Q: What does r²SCAN give for monoclinic As1 P4 Y1 (P2$_1$/m)?
A: The E$_f$ is -0.63 eV per atom.

Q: What does r²SCAN give for tetragonal Cs1 F8 K2 Pa1 (I-4m2)?
A: The E$_f$ is -3.63 eV per atom.

Q: What does r²SCAN give for cubic H6 Ir1 Li1 Sr1 (F-43m)?
A: The E$_f$ is -0.63 eV per atom.

Task: estimate the r²SCAN result for tetragonal Co4 Fe1 Ga3 (P4/mmm).
Answer: E$_f$ -0.20 eV per atom

Task: estimate the r²SCAN result for Hf4CoP (P4/mcc).
Answer: E$_f$ -0.61 eV per atom

Q: What does r²SCAN give for tetragonal Mg1 Rh2 Sc1 (P4/mmm)?
A: The E$_f$ is -0.84 eV per atom.

Q: What does r²SCAN give for Nb2W3Mo (Cmmm)?
A: The E$_f$ is -0.05 eV per atom.

Task: estimate the r2SCAN+rVV10 result for triclinic C$_{18}$H$_{18}$N$_2$O (P-1).
Answer: E$_f$ -0.07 eV per atom

Task: estimate the r2SCAN+rVV10 result for orthorhombic Bi2 K2 Mg1 Sr1 (Pmc2$_1$).
Answer: E$_f$ -0.75 eV per atom

Q: What does r2SCAN+U give for La2ZnMnO6 (R-3)?
A: The E$_f$ is -2.91 eV per atom.

Q: What does r²SCAN give for TaVFe2 (P4/mmm)?
A: The E$_f$ is -0.03 eV per atom.

Task: estimate the r²SCAN result for hexagonal Al13 Au9 Ca4 (P-6m2).
Answer: E$_f$ -0.64 eV per atom

Task: estimate the r2SCAN+rVV10 result for monoclinic Ba6 I2 Se3 (C2/m).
Answer: E$_f$ -1.87 eV per atom

Q: What does r²SCAN give for MgRhAs (P-62m)?
A: The E$_f$ is -0.65 eV per atom.

Q: What does r2SCAN+rVV10 give for trigonal H2 O6 P2 Pu1 (P-3m1)?
A: The E$_f$ is -2.22 eV per atom.

Task: estimate the r2SCAN+U result for Co3U2O8 (Pnnm).
Answer: E$_f$ -2.44 eV per atom

Q: What does r2SCAN+rVV10 give for trigonal Bi1 Cl6 Rb1 Sr1 (P-31c)?
A: The E$_f$ is -2.02 eV per atom.

Q: What does r²SCAN give for cubic Ga1 Sn1 Ti6 (Pm-3)?
A: The E$_f$ is -0.32 eV per atom.

Task: estimate the r²SCAN result for BaRh3Si6 (Cmcm).
Answer: E$_f$ -0.51 eV per atom

Task: estimate the r2SCAN+U+rVV10 result for tetragonal Co1 I5 K2 (I4mm).
Answer: E$_f$ -0.85 eV per atom

Task: estimate the r²SCAN result for orthorhombic Al5 Hf2 Ni3 (Cmc2$_1$).
Answer: E$_f$ -0.61 eV per atom

Task: estimate the r²SCAN result for Bi2CuPdO6 (P21/c).
Answer: E$_f$ -0.92 eV per atom

Task: estimate the r2SCAN+rVV10 result for monoclinic C$_{12}$H$_8$O$_4$Pb (C2/c).
Answer: E$_f$ -0.33 eV per atom

Task: estimate the r²SCAN result for orthorhombic Ir1 Rh1 Zn6 (Pmm2).
Answer: E$_f$ -0.31 eV per atom